First-principles data

Crystal & Case & Theory & Remark & Result \\
\hline
clean TiN(100) & reaction [C4H9S]* + SiH2I2 → I* + [C4H9S]SiH2I at a full inhibitor layer of butanethiol (bound by BuSH → C4H9S* + ½ H2; 5.6 per nm²), A = 1.78 nm² per cell & r2SCAN+rVV10 & not checked against measurements; a higher saddle may lie on the way; an unconfirmed saddle; other bonds change too; the reference layer relaxed to a lower form & transition-state energy relative to the separated reactants 1.52 eV; activation barrier from the adsorbed state 1.81 eV \\
amorphous SiO$_{2}$ surface bearing 4.1 OH groups per nm² & reaction [C11H19O2]* + Ru(EtCp)2 → EtCp* + [C11H19O2]Ru(EtCp)* (Ru(EtCp)2 = bis(ethylcyclopentadienyl)ruthenium) at a full inhibitor layer of 2,2,6,6-tetramethyl-3,5-heptanedione (enol) (bound by Hthd + OH* → C11H19O2* + H2O; 1.4 per nm²), less one molecule per cell,, A = 1.45 nm² per cell & HSE06-D3(BJ)//r2SCAN+rVV10 & not checked against measurements; from a constrained structure, not a true saddle; one patch of a glass that a learned potential made; the slab has a lower form & transition-state energy relative to the separated reactants 5.89 eV; activation barrier from the adsorbed state 6.97 eV \\
β-Si$_{3}$N$_{4}$(0001) slab carrying 6.0 OH and 6.0 NH surface groups per nm² & reaction N-H* + Hf(NMe2)4 → N-Hf(NMe2)3* + HNMe2 (Hf(NMe2)4 = tetrakis(dimethylamido)hafnium) at a full inhibitor layer of (dimethylamino)trimethylsilane (bound by SiMe3(NMe2) + H* → SiC3H9* + C2H7N; 2.0 per nm²), A = 1.50 nm² per cell & r2SCAN+rVV10 & not checked against measurements; from a constrained structure, not a true saddle; the slab has a lower form & transition-state energy relative to the separated reactants 5.12 eV; activation barrier from the adsorbed state 5.68 eV; transition-state destabilization by the inhibitor (positive if raised), inhibited minus uninhibited surface at their respective best sites 5.47 eV \\
organosilica glass (SiCOH) with Si:CH3 = 3:2 (model composition Si$_{27}$C$_{18}$O$_{45}$H$_{54}$) & reaction Si-CH3 + HBr → Si-Br + CH4 of one molecule with one Si-CH3 bond, one typical bond, r = 1.83 Å, θ(Si–C–X) = 109°/110°/113°, nearest neighbors of attacked Si: 3 O and 1 C, of leaving C: 3 H and 1 Si & r2SCAN on r2SCAN+rVV10 geometries & barely checked against measurements; the glass is a bond-switching model; other bonds change too; probably about 0.2 eV too low, to judge by coupled cluster on molecules & energy of the activated complex relative to the free gas and the bare glass 1.83 eV; E$_{act}$ with respect to the molecule's most favorable state next to the bond 2.03 eV \\